Compound, Case, Theory, Remark, Quadrupole coupling C_Q of ¹⁷O [MHz], Field-gradient asymmetry η
am-InGaZnO4, "O atom (bonded to 2 In and 1 Ga; 3.02 Å from the defect) at interstitial H (charge -1; as a hydroxyl; nearest metals Ga at 2.4 Å, Ga at 2.4 Å, Zn at 2.6 Å, Zn at 3.1 Å and Zn at 3.1 Å)", DFT (r2SCAN), "such values missed their lab check; a learned potential made the glass; metals trap two of the electrons, and in HSE06 such forms are almost never as stable as charge +1; includes a lasting rearrangement of the glass", 5.33, 0.56